DFT results

hydroxylated monoclinic HfO2(-111) surface (2.3 terminal OH/nm², 2.3 bridging OH/nm²), surface Hf atom (bonded to 5 O, and to C of the adsorbate; 1.6 Å below the adsorbate-free surface's top heavy atom) beside intact adsorbed C2H2, areal coverage of 0.76 per square nanometer
functional: PBEsol ΔSCF on r²SCAN+rVV10 geometries
remark: its lab check passed, but had no case like this; its calibration, in a metal, may not carry over; a bond of the surface opens; less sure for a transition metal in a compound
Hf 4f7/2 binding energy (referenced to the vacuum level of the adsorbate-free surface, calibrated to one measured line): 20.77 eV